{"formula": "(0001) surface of ruthenium, initially bare, with 7.9 chlorine atoms added per square nanometer", "case": "recoil ejection of RuCl from the surface, kick along the outward normal to the group fragment of 1 Ru and 1 Cl as a whole with ligands that it shared with its neighbours, which has 9 Ru-Ru, 2 Ru-Cl and 2 Cl-Ru bonds to the surface and whose Ru lies 2.09 Å below the highest atom, 0.76 nm² cell at 0 K", "xc": "r2SCAN", "mean length of its Ru-Ru bonds to the surface (before the kick) [Å]": 2.67, "mean length of its Ru-Cl bonds to the surface (before the kick) [Å]": 2.90, "mean length of its Cl-Ru bonds to the surface (before the kick) [Å]": 2.45, "Ru-Cl bond length within the group (before the kick) [Å]": 2.63, "total Bader charge of the group (before the kick) [e]": -0.21, "Bader charge of the kicked Ru (before the kick) [e]": 0.23}